Simulation summary

Compound  System  Theory  Remark  Result
TiO$_{2}$:Zn (anatase, 1 Zn_Ti and 1 Zn_int in 16 formula units)  stress-free orthorhombic cell (Pmm2), most stable ordering examined  r2SCAN+rVV10  not checked against measurements; functionals give different space groups  O contribution to the valence band maximum 0.77; Zn contribution to the valence band maximum 0.21; relative contribution of Ti orbitals to the CB edge 0.96
perovskite (SrHfO$_{3}$)_8 cell with Gd occupying 2 of the Sr positions and 1 more left vacant  lowest-energy ordering sampled, stress-free Pm structure  r2SCAN+rVV10  not checked against measurements; 4f levels left out  O contribution to the valence band maximum 0.94; relative contribution of Hf orbitals to the CB edge 0.78; relative contribution of Sr orbitals to the CB edge 0.10; relative contribution of O orbitals to the CB edge 0.08
perovskite BaTiO$_{3}$ with 3 Ba replaced by Y and 3 Ti by Al in a supercell of 8 formula units  SG P1, 1 SQS cell, unstressed  r2SCAN+rVV10  not checked against measurements  O contribution to the valence band maximum 0.96; relative contribution of Ti orbitals to the CB edge 0.91; relative contribution of O orbitals to the CB edge 0.08
Ba-substituted Ruddlesden-Popper Sr$_{5}$Ti$_{4}$O$_{13}$ (2 Ba on Sr sites per 2 f.u.)  energetically most favorable arrangement found, stress-free monoclinic cell (Cm)  r2SCAN+rVV10  not checked against measurements  O contribution to the valence band maximum 0.99; relative contribution of Ti orbitals to the CB edge 0.95